Simulation summary

With MACE-MPA-0 (machine-learned potential), we obtain for Zn3Al2Ge3N8 (Pm) a shear modulus (VRH average) of 49.92 GPa and a Young's modulus (Voigt–Reuss–Hill average) of 128.0 GPa.
Calculations on Ti2NbN3 (Pmmm) with PBEsol yield a formation enthalpy of -1.71 eV per atom.
Calculations on Zr3VC4 (Pm-3m) (+2% (110) biaxial strain) with r²SCAN yield a crystallographic density D_x of 6.182 g/cm^3, an average nearest-neighbor distance ⟨d_NN⟩ of 2.311 angstrom, a smallest first-neighbour distance of zirconium of 2.311 angstrom, a maximum distance from Zr to its first-shell neighbors of 2.345 angstrom and an out-of-plane strain normal to (110) of -0.969 %.
Calculations on ScMn2AlAs (I4mm) (FM ordering) with PBEsol yield an a of 3.762 angstrom, a unit cell dimension c of 10.78 angstrom, a crystallographic density D_x of 5.588 g/cm^3 and an average nearest-neighbor distance ⟨d_NN⟩ of 2.492 angstrom.
Calculations on BiPd (P63/mmc) (+2.4% uniaxial strain along [1-100]) with RPBE yield a DOS within ~0.2 eV of E_F of 0.491 states/eV per atom and an average Fermi velocity of 8.401 10⁵ m/s.
Calculations on half-Heusler TiNiSi (ε_[111] = -0.8%, uniaxial) with GW (G0W0@PBE) yield a calculated E_g of 1.06 eV.
Calculations on Au3Cu3Sn2 (Amm2) (+1.12% shear, axes [001] and [100]) with LDA yield a DOS within ~0.2 eV of E_F of 0.260 states/eV per atom, a strain-induced change in total energy of 0.277 meV/atom and a shear stress of 0.502 GPa.
With PBEsol, we obtain for BaCaF2Cl2 (R-3m) (remark: doubtful: it includes the strain energy of another functional's geometry) a formation enthalpy of -2.93 eV per atom.
Calculations on Na2Be3S4 (P-6m2) (-1.2% biaxial strain in the (0001) plane) with PET-OMat-S (machine-learned potential) yield a strain-induced change in total energy of 2.983 meV/atom and a mean in-plane normal stress in the tension-positive convention of -1.962 GPa.
Calculations on Fe3Ni3C2 (C2) with revPBE yield a DOS within ~0.2 eV of E_F of 0.759 states/eV per atom, a degree of spin polarisation around E_F of -29.75 % and a maximum local spin moment of 2.000 μB.
Calculations on diamond cubic Si with rev-vdW-DF2 yield a bulk modulus B_0 of 89 GPa. When Si (Fd-3m) is measured, the bulk modulus is 99 GPa (diamond).
Calculations on CoPtGeSi (Pmn21) with PBE (remark: doubtful: it includes the strain energy of another functional's geometry) yield a formation enthalpy of -0.41 eV per atom.
With GFN1-xTB (tight binding), we obtain for W2Mo2S5Se3 (Pm) (+1.2% uniaxial strain along [100]) a calculated min. direct gap of 1.422 eV.
With PBE, we obtain for SnSiSe4 (P2) a hole effective mass (harmonic mean over directions) of 1.034 m0.
With EAM (force field), we obtain for FePtNi4 (P3m1) a cell volume per atom of 11.6 Å³ per atom.
With HSE06@PBE, we obtain for Al2TeSe (R3m) a calculated E_g of 1.59 eV.